Calculated properties

transition-state theory on rev-vdW-DF2//r²SCAN+rVV10 gives methanethiol adsorbed on bare Ru(0001) (1.01 nm² cell) (remark: this method missed its lab check on desorption) an Arrhenius activation energy of molecular desorption at 250 °C of 1.47 eV, a lg(k_des/s⁻¹), molecular desorption, T = 150 °C of -0.3, a lg(k_des/s⁻¹), molecular desorption, T = 250 °C of 3.0, a lg(k_des/s⁻¹), molecular desorption, T = 350 °C of 5.3 and a lg(k_des/s⁻¹), molecular desorption, T = 450 °C of 6.9.

ωB97M-V//r²SCAN+rVV10 predicts that the reaction Si-H* + MoO2Cl2 → Si-MoO2Cl* + HCl on SiC (4H polytype, (0001) surface, one H bound to each top Si) (0.98 nm² periodic slab model) (remark: r2SCAN+rVV10 missed its lab check on barriers; a lower path may exist; on the hexagonally stacked one of this polytype's two terraces) has an activation barrier relative to the adsorbed state of 2.79 eV and an apparent activation energy relative to the separated reactants of 2.43 eV.

r2SCAN predicts that NiSi(010) (MnP structure) roughened with 0.75 ML of native adatoms randomly placed on lattice sites (2-sample average, 114 Å² lateral cell) (remark: not checked against measurements) has a fraction of reflected electrons with conserved in-plane wavevector of 0.38 and a share of reflected electrons that change band of 0.59.

r²SCAN with HSE06 band edges predicts that an oxygen dopant on an arsenic site in cubic boron monoarsenide (optimal growth conditions for doping, O at -4.07 eV and As at 0 eV on a chemical-potential scale where the pure elements are 0) (remark: the defect may not keep this charge in a larger cell; not checked against measurements) has an E_f(q = -2, EF = E_VBM) of 8.70 eV.